{"compound": "TaF on the Si-terminated (10-12) surface of TaSi2", "method": "optB88-vdW//rev-vdW-DF2", "remark": "the same calculation in rev-vdW-DF2 missed its lab check", "reaction energy of formation from solid tantalum, gaseous HF and gaseous H2 [eV]": -1.65}